Simulation summary

compound  space group  system  theory  remark  heat of formation [eV atom⁻¹]
Zr-Au-Ga compound Zr₄AuGa  P4/mcc  -  r2SCAN  -  -0.46
strontium niobium oxide (Sr₃Nb₂O₈)  R3̄m  -  PBEsol  -  -2.98
Cu-Au-Ag compound CuAuAg₃  C2/c  -  vdW-DF-C09  doubtful: it includes the strain energy of another functional's geometry  0.03
Ca4Zn2Al  R-3m  -  PET-MAD-S 1.6 (machine-learned potential)  -  -0.19
CaGe2P2  R-3m  sheet, 1 layer  r2SCAN  doubtful: it includes the strain energy of another functional's geometry  -0.42
Ca-Ru-Ga compound CaRuGa₂  Pnma  -  r2SCAN-L  doubtful: it includes the strain energy of another functional's geometry  -0.46
Y4Cd2MgZnAs4O4  I-42m  -  SevenNet-0 (machine-learned potential)  -  -1.82
Li3AcAsP  C2/m  -  HSE06  -  -1.12